Simulation summary

We ran r²SCAN on LuMnVO4 (P4122) and found that its calculated smallest direct gap is 0.75 eV.
When NaSnP (R3m) is calculated with HSE06, the calculated smallest direct gap is 1.93 eV.
We ran HSE06+D3 on Al2GeTe (I-42d) and found that its calculated smallest direct gap is 1.56 eV, its calculated band-gap energy (incl. SOC) is 1.40 eV, its density is 4.10 g cm⁻³ and its energy above the convex hull of competing phases is 25 meV per atom.
We ran HSE06 on Ca2OSe (Pmmm) and found that its calculated smallest direct gap is 2.68 eV and its calculated band-gap energy (incl. SOC) is 2.64 eV.
We ran HSE06 on Tl2Ti2O5 (C2/m) and found that its calculated smallest direct gap is 3.37 eV and its calculated band-gap energy (incl. SOC) is 3.23 eV.
When Ni2MoO6 (P42/mnm) is calculated with r2SCAN+U, the calculated smallest direct gap is 0.92 eV.
We ran HSE06 on K2Sb4O11 (R-3c) and found that its calculated smallest direct gap is 2.49 eV.
When ordered Ti3Sn2W1.5Mo0.5O16 (P1) is calculated with HSE06, the calculated smallest direct gap is 3.63 eV and the calculated band-gap energy (incl. SOC) is 3.56 eV.
We ran HSE06 on CsAgHfS3 (Cmcm) and found that its calculated smallest direct gap is 1.86 eV, its calculated band-gap energy (incl. SOC) is 1.85 eV, its density is 5.58 g cm⁻³ and its energy above the convex hull of competing phases is 49 meV per atom.
We ran HSE06 on Na7Cu2Ag2TlAs4 (Cm) and found that its calculated smallest direct gap is 0.94 eV and its calculated band-gap energy (incl. SOC) is 0.46 eV.
We ran HSE06 on ZrRuTe (F-43m) and found that its calculated smallest direct gap is 1.75 eV.
We ran HSE06 on (CH4)(S8) (P4/n) and found that its calculated smallest direct gap is 3.38 eV.
When Sc3AsS3 (P41) is calculated with HSE06, the calculated smallest direct gap is 0.94 eV and the calculated band-gap energy (incl. SOC) is 0.88 eV.
When Sr6Hf4Ti5O24 (Cm) is calculated with HSE06, the calculated smallest direct gap is 3.90 eV and the calculated band-gap energy (incl. SOC) is 3.60 eV.
We ran HSE06 on AlTaO4 (Pbcn) and found that its calculated smallest direct gap is 5.03 eV and its calculated band-gap energy (incl. SOC) is 4.97 eV.
When RbNaLiCuTe2 (P-4m2) is calculated with HSE06+D3, the calculated smallest direct gap is 2.22 eV, the calculated band-gap energy (incl. SOC) is 1.94 eV, the density is 4.86 g cm⁻³ and the energy above the convex hull of competing phases is 23 meV per atom.